1. aluminum nitride (AlN), nitrogen–yttrium complex (N_i–Y_Al), charge 0, spin 1/2, about Cs symmetry, nucleus: Al with 5 N at 1.88 to 1.91 Å, 1.9 Å from the atom with the most spin: PBEsol on HSE06 geometries ²⁷Al nuclear quadrupole coupling constant (NQCC) 7.26 MHz, net unpaired spin inside the atomic Voronoi polyhedron -0.002 electrons
2. α-Al2O3 (R-3c, No. 167), zirconium–zirconium complex (Zr_Al–Zr_Al), charge +1, spin 1/2, about D3 symmetry, nucleus: Al with 6 O at 1.81 to 2.00 Å, 2.93 Å from the atom with the most spin, mean of 6 alike: HSE06 hybrid DFT ²⁷Al nuclear quadrupole coupling constant (NQCC) 2.56 MHz, η_EFG 0.68, net unpaired spin inside the atomic Voronoi polyhedron 0.001 electrons, integrated d spin density inside the atomic PAW sphere 0.001 electrons